Within r2SCAN, Nb₄VSn₂ [#166] is found to have an atomic volume of 18.5 Å3/atom.
K₇Nb(SO₄)₆ [#148] was studied in r2SCAN, where its average QTAIM charge of K equals 0.90 e, its average QTAIM charge of Nb equals 2.97 e, its average QTAIM charge of S equals 4.07 e and its average QTAIM charge of O equals -1.40 e.